[r2SCAN meta-GGA] CsCl-type AgLa, (221) surface plane: γ_surf = 0.91 J m-2